Computed values

formula  symmetry  functional  formation energy [eV/atom]
CrC  P63/mmc  r2SCAN+rVV10  0.0